Simulation summary

Calculations on a Cl atom (bonded to Hf; one of 2 alike) of intact adsorbed HfCl4 on fluorinated monoclinic HfO2(001), with 7.6 bridging F per nm² (coverage 0.95 per nm²) with HSE06 ΔSCF on r2SCAN+rVV10 geometries (remark: its lab check passed, but had no case like this; one of several forms of this termination; the surface is metastable, as it has a lower form) yield a Cl 2p3/2 binding energy (referenced to the vacuum level of the adsorbate-free surface, calibrated to one measured line) of 204.30 eV.
Calculations on a Cl atom (bonded to Al, and to Ru of the surface) of intact adsorbed AlMe2Cl on Ru(0001), with a quarter layer of O in hcp hollows (2×2) (coverage 0.99 per nm²) with RPBE ΔSCF on r2SCAN+rVV10 geometries (remark: its lab check passed, but had no case like this) yield a Cl 2p3/2 BE (vs. E_F, one-point calibration to experiment) of 198.47 eV.
Calculations on a Cl atom (in Cl3Hf; bonded to Hf; one of 3 alike) of the adsorbed product of the step O-H* + HfCl4 → O-HfCl3* + HCl on alpha-quartz SiO2(0001) bearing 9.7 geminal silanol groups per square nanometer (coverage 0.70 per nm²) with PBEsol ΔSCF on r2SCAN+rVV10 geometries (remark: its lab check passed, but had no case like this; the product may have lower forms) yield a Cl 2p3/2 binding energy (referenced to the vacuum level of the adsorbate-free surface, calibrated to one measured line) of 204.81 eV.
Calculations on a Cl atom (bonded to Zr of the surface) of reacted HCl (split into Cl (on Zr) and H (on O)) on bare monoclinic-phase ZrO2 (-111) substrate (coverage 0.75 per nm²) with PBEsol ΔSCF on r2SCAN+rVV10 geometries (remark: its lab check passed, but had no case like this; other products may be lower) yield a Cl 2p3/2 binding energy (referenced to the vacuum level of the adsorbate-free surface, calibrated to one measured line) of 203.31 eV.
With PBEsol ΔSCF on r2SCAN+rVV10 geometries, we obtain for a Cl atom (in ClSi; bonded to Si) of reacted SiCl4 (split into ClSi (on Mo) and 3 × Cl (on Mo)) on clean Mo(110) surface (coverage 0.89 per nm²) (remark: its lab check passed, but had no case like this; other products may be lower) a Cl 2p3/2 BE (vs. E_F, one-point calibration to experiment) of 198.88 eV.
Calculations on a Cl atom (bonded to Si, and to Ti of the surface; Cl-Si 2.47 Å, Cl-surface Ti 2.43 Å; one of 3 alike) of intact adsorbed Si2Cl6 on clean (100) surface of TiN (coverage 0.86 per nm²) with RPBE ΔSCF on r2SCAN+rVV10 geometries (remark: its lab check passed, but had no case like this; partly dissociated, with a bond stretched by over 18%) yield a Cl 2p3/2 BE (vs. E_F, one-point calibration to experiment) of 198.45 eV.
With PBEsol ΔSCF on r2SCAN+rVV10 geometries, we obtain for a Cl atom (in AlCl; bonded to Al) of reacted AlCl3 (split into AlCl (on W) and 2 × Cl (on W)) on bare W(110) (coverage 0.88 per nm²) (remark: its lab check passed, but had no case like this; other products may be lower; a charge-transfer final state, so the main line may lie higher) a Cl 2p3/2 BE (vs. E_F, one-point calibration to experiment) of 198.75 eV.
With HSE06 ΔSCF on r2SCAN+rVV10 geometries, we obtain for a Cl atom (bonded to Si; Cl-Si 2.36 Å; one of 2 alike) of intact adsorbed SiMeCl3 on amorphous Al2O3 surface with OH at an areal density of 7.2 nm⁻² (coverage 0.90 per nm²) (remark: its lab check passed, but had no case like this; one small patch, and a learned potential made the glass; the surface is metastable, as it has a lower form; at best metastable, as a reacted form is lower; a bond of the surface opens) a Cl 2p3/2 binding energy (referenced to the vacuum level of the adsorbate-free surface, calibrated to one measured line) of 203.12 eV.
Calculations on a Cl atom (in CH3AlCl; bonded to Al) of reacted AlMe2Cl (split into CH3AlCl (on O) and CH3 (on O)) on bare a-InGaZnO4 surface (coverage 0.86 per nm²) with HSE06 ΔSCF on r2SCAN+rVV10 geometries (remark: its lab check passed, but had no case like this; one small patch, and a learned potential made the glass; other products may be lower) yield a Cl 2p3/2 binding energy (referenced to the vacuum level of the adsorbate-free surface, calibrated to one measured line) of 204.67 eV.
Calculations on a Cl atom (bonded to Si of the surface) of reacted ClF3 (split into Cl (on Si) and 3 × F (on Si)) on (2×1)-reconstructed Si(100) surface with one Si–OH and one Si–H per dimer, all Si–OH on the same side of the row (coverage 0.85 per nm²) with HSE06 ΔSCF on r2SCAN+rVV10 geometries (remark: other products may be lower) yield a Cl 2p3/2 binding energy (referenced to the vacuum level of the adsorbate-free surface, calibrated to one measured line) of 204.19 eV.
With PBEsol ΔSCF on r2SCAN+rVV10 geometries, we obtain for a Cl atom (bonded to In; one of 3 alike) of gaseous indium trichloride (InCl3) (isolated molecule) (remark: its lab check passed, but lacked some of these elements) a Cl 2p3/2 binding energy (referenced to the vacuum level, calibrated to one measured line) of 205.96 eV and a Cl 2p3/2 binding energy shift relative to Cl bonded to H in gas-phase HCl of -1.43 eV.
With r2SCAN ΔSCF on r2SCAN+rVV10 geometries, we obtain for a Cl atom (bonded to Al and 2 Ru of the surface) of reacted AlCl3 (split into AlCl2 (on Ru) and Cl (on Al and Ru)) on bare RuAl(110) (coverage 1.00 per nm²) (remark: its lab check passed, but had no case like this; other products may be lower) a Cl 2p3/2 BE (vs. E_F, one-point calibration to experiment) of 198.84 eV.